Calculated properties

According to LAK, FeLaO2S [P4/mmm] has a net magnetic moment of 0.89 μB per atom. According to DFT (PBE), Fe4MgNiO8 [R3m] (shear strain of +1.12% between the [11-20] and [0001] directions) has a spin polarisation near the Fermi level of -12.44 %, a largest spin moment on one atom of 3.856 μB and a shear stress of 0.525 GPa. At the rev-vdW-DF2 level, GeO2Pb [Cm] shows a calculated smallest direct gap of 1.617 eV. According to PBE+D3(BJ), Pt2Se4Te2V [C2/m] (uniaxial strain ∥ [010]: -1.6%) has a lattice constant a of 6.680 Å, a lattice constant b of 11.01 Å, a lattice constant c of 5.273 Å, a density of 8.674 g/cm³, a mean distance to the nearest neighbour of 2.552 Å and a shortest distance from Se to its first shell of neighbours of 2.511 Å. At the DFT (PBEsol) level, Mg3S4Se4Zn5 [Pm] (uniaxial strain ∥ [010]: -0.75%) shows a lattice constant a of 9.471 Å, a lattice constant b of 3.924 Å, a lattice constant c of 9.478 Å, a density of 3.985 g/cm³, a mean distance to the nearest neighbour of 2.384 Å and a shortest distance from Se to its first shell of neighbours of 2.423 Å. At the AM05 level, O6Pb2SbV [Amm2] ((100) in-plane biaxial strain of +0.75%) shows a calculated band gap of 1.49 eV. According to PBE+U, Na2O5SiV [P4/nmm] has a formation energy of -2.66 eV per atom. According to SevenNet-l3i5 (machine-learned potential), SbSe10Ta3 [Pmm2] has a lowest optical phonon at the zone centre (negative if imaginary) of -137.1 cm⁻¹.